Computed values

| Formula | Symmetry | Case | Method | EA [eV] |
|---|---|---|---|---|
| Mg2Te3Zn | No. 9 | (010) face, 13.4 Å slab | HSE06 hybrid DFT | 3.2 |
| Se4Sr5Te | No. 87 | (100) face, 9.9 Å slab | HSE06 hybrid DFT | 1.9 |